DFT results

hexagonal La2O3 in P-3m1, In migration by the interstitial mechanism, path: the lowest for long-range travel within one plane, charge +1
functional: PBEsol
remark: a rival form or path lies close; not checked against measurements
minimum eigenvalue of ΔPij = Pij(saddle) − ⟨Pij(ground state)⟩, averaged over orientations, P being the elastic dipole tensor (positive for expansion): -1.6 eV
middle principal value of the elastic dipole difference between the transition state and the orientational average of the ground state, positive for expansion: 8.0 eV
maximum eigenvalue of the elastic dipole difference P_saddle − ⟨Pgs⟩, with ⟨ ⟩ the average over orientations (positive = expansive): 22.4 eV

Ag(111) whose terrace holds 3.5 Cl atoms per nm², etch step *AgCl + *Cl → AgCl2(g) (the Ag is an adatom, and takes Cl from the terrace), in-plane supercell area: 1.15 nm2
functional: r²SCAN+rVV10
remark: not checked against measurements; the open-shell product is less sure
ΔE_rxn (to separated products): 3.67 eV
energy to desorb the gaseous product from its lowest-energy adsorbed form found: 3.99 eV

Mn at the Σ7 (321)[-111] symmetric tilt grain boundary in fcc Ir, one solute atom per 0.83 nm²
functional: PBEsol
remark: only its sign in r2SCAN was checked against measurements
change in ideal work of separation per segregant atom, Rice-Wang thermodynamic model, segregant at its most favourable site on either fracture surface (negative if embrittling): -0.59 eV

nitrogen incorporated in place of oxygen in a low-density amorphous InGaZnO4 network (mass density 5.24 g/cm³), at the oxygen site bound to gallium at 1.84 and 1.84 Å and to zinc at 2.04 Å before defect formation
functional: HISS
remark: a learned potential made the glass; not checked against measurements, and a related check on crystals missed; a single hole may be bound too weakly; one site in one model
defect correlation energy U_eff: 1.07 eV

gas-phase reaction Ge(iBu)Cl3 → GeHCl3 + Me2C=CH2
functional: PBE0-D3(BJ)
remark: not checked against measurements
298 K reaction enthalpy: 131.7 kJ/mol
entropy of reaction, ΔS_rxn (T = 298 K, P = 1 bar): 164 J/(mol K)

interstitial H near the monoclinic HfO2(001)/amorphous SiO2 interface, 0.5 Å into the amorphous SiO2 from interface 1, bonded to 1 O at charge +1, bonded to 2 Hf at charge -1, Fermi level at the VBM of monoclinic HfO2, against H2 molecules
functional: HISS
remark: one site in one model; its depth differs with its charge; not checked against measurements
E_form(q = -1): 5.48 eV

TiN in #225, unsupported (110) film with a thickness of 2.99 nm, made, 20-atomic-layer film with current flowing along [1-10] at 300 K
functional: PBEsol on rescaled r²SCAN geometries
remark: not checked against measurements
ballistic conductance per unit width at E − EF = -0.2 eV: 32.4 G₀/nm
ballistic conductance per unit width at E − EF = -0.1 eV: 32.2 G₀/nm
ballistic conductance per unit width at E − EF = +0.1 eV: 33.0 G₀/nm
ballistic conductance per unit width at E − EF = +0.2 eV: 34.2 G₀/nm

diffusion of interstitial Al along the Σ3(111)[1-10] symmetric tilt grain boundary of RhAl with the CsCl structure
functional: r2SCAN
remark: not checked against measurements
segregation energy relative to the same defect in bulk RhAl (negative = favourable): -6.82 eV